Simulation summary

- AgAsSe (space group Pnma, No. 62), (0 1 1) slab: r²SCAN+rVV10 electron work function 5.3 eV
- Ta5S8 (space group C2/m), (100) surface: r²SCAN+rVV10 electron work function 6.0 eV
- EuHg7Zn8Se8S8 (space group R3m), (11-20) surface: DFT-r2SCAN electron work function 4.3 eV
- SrCu9Al4 (space group I4/mcm), (102) surface: DFT-r2SCAN electron work function 4.1 eV
- AcRh2Si2 (space group I4/mmm), (001) surface: DFT-r2SCAN electron work function 2.1 eV
- PtZn3 (space group I4/mmm, No. 139), (1 1 2) slab: DFT-r2SCAN electron work function 4.5 eV
- Ti6N5 (space group P63/mcm, No. 193), (11-22) slab: DFT-r2SCAN electron work function 3.5 eV
- Y3Ge4 (space group Cmcm), (114) surface: r²SCAN+rVV10 electron work function 3.6 eV
- Sc2Au2B3 (space group P-3m1, No. 164), (0001) slab: DFT-r2SCAN electron work function 5.0 eV
- HfTa2Fe2CuInSb2 (space group Imm2, No. 44), (1 0 0) slab, without spin polarization: DFT-r2SCAN electron work function 4.2 eV
- WRu3 (space group P63/mmc, No. 194), (0001) slab: DFT-r2SCAN electron work function 4.7 eV
- WNiB2 (space group Cmcm), (101) surface: DFT-r2SCAN electron work function 4.9 eV
- MnCoSb2 (space group P-3m1, No. 164), (10-11) slab: DFT-r2SCAN electron work function 4.2 eV
- Ho3Pt (space group Pnma, No. 62), (0 2 1) slab: DFT-r2SCAN electron work function 3.3 eV
- Ti4Co7Ge (space group P-3m1, No. 164), (10-11) slab: DFT-r2SCAN electron work function 3.7 eV
- Hf4Ti2C2N3 (space group C2/m, No. 12), (1 3 1) slab: DFT-PBEsol electron work function 3.2 eV
- Ir4Sn5 (space group P-4c2, No. 116), (1 1 2) slab: DFT-r2SCAN electron work function 4.6 eV
- Sc3Cu5 (space group P4/mmm, No. 123), (1 1 0) slab: DFT-r2SCAN electron work function 3.9 eV
- Ni3B4 (space group Immm), (010) surface, no spin: DFT-PBEsol electron work function 5.3 eV
- LiPtSb2 (space group P-3m1), (10-11) surface: DFT-r2SCAN electron work function 4.0 eV
- Mo2P (space group Pnma), (012) surface: DFT-r2SCAN electron work function 4.4 eV
- Mn3CoAs4 (space group P-3m1, No. 164), (10-10) slab: DFT-r2SCAN electron work function 5.0 eV
- ScHfOs2 (space group Fm-3m), (110) surface: DFT-PBEsol electron work function 4.4 eV
- ScRe3Al8 (space group P6/mmm), (20-21) surface: DFT-r2SCAN electron work function 4.1 eV